First-principles data

| compound | space group | case | theory | remark | result |
|---|---|---|---|---|---|
| monoclinic Sr2Pt2Al3 | #12 | - | optB88-vdW | - | density of states within about 0.2 eV of the Fermi energy 0.413 states/eV per atom |
| Cr4Ni | Fmmm | (010) surface, 3.9 Å film | HSE06 | - | density of states within about 0.2 eV of the Fermi energy 0.552 states/eV per atom |
| TiZnIn2 | P4/mmm | - | r²SCAN+SOC | - | density of states within about 0.4 eV of the Fermi energy 0.363 states/eV per atom |
| orthorhombic BaGa2Ge2 | #63 | neutral gallium vacancy, relative to the pure elements, supercell of 30 atoms | r²SCAN+SOC | doubtful: it includes the strain energy of another functional's geometry | E_form 1.73 eV |
| orthorhombic YPd2Ga | #62 | - | PET-OMAD-S (machine-learned potential) | - | cell volume per atom 17.7 Å³ per atom |
| tetragonal In4P2AsSb | #82 | substitutional germanium impurity at the arsenic site, sublattice concentration 1/5 | r²SCAN+D3(BJ)-ATM | - | calculated max. energy gap near EF 0.424 eV; calculated ε(lowest unoccupied) − ε(highest occupied) 0.000 eV |
| monoclinic Sc2Pd3PtZn3 | #8 | - | PET-OMat-S (machine-learned potential) | - | Voigt–Reuss–Hill shear modulus 38.97 GPa; Young's modulus (Voigt–Reuss–Hill average) 105.5 GPa; highest zone-center phonon frequency of the computed cell 241.6 cm-1; enthalpy of mixing ΔH_mix from the C2/m end members Sc2Pt4Zn3 and Sc2Pd4Zn3 -7.915 meV atom⁻¹; ν_VRH 0.354; longitudinal sound velocity vl (polycrystalline) 4.323 km/s |
| monoclinic TaMo3Si2Ge6 | #6 | neutral antisite tantalum on the molybdenum sublattice (next to 5 Ge and 4 Si), supercell of 24 atoms | r2SCAN | - | density of states within about 0.4 eV of the Fermi energy 0.270 states/eV per atom |
| tetragonal InGaSb2 | #123 | - | PBEsol | - | density of states within about 0.4 eV of the Fermi energy 0.557 states/eV per atom; enthalpy of mixing ΔH_mix from the Fm-3m end members InSb and GaSb 30.30 meV atom⁻¹ |
| tetragonal Y4ScAs5 | #87 | substitutional titanium impurity at the scandium site, sublattice concentration 1/4 | PBEsol | - | density of states within about 0.4 eV of the Fermi energy 0.176 states/eV per atom |
| tetragonal BaMn2Ge2 (100) | #139 | 4.0 Å thick layer | HSE06 | doubtful: it includes the strain energy of another functional's geometry | E_surf 0.83 J m⁻² |
| orthorhombic CsLa2CuSe4 | #63 | substitutional antimony impurity at the selenium site (next to 1 Cu), sublattice concentration 1/16 | r2SCAN | - | substitutional energy 3.16 eV |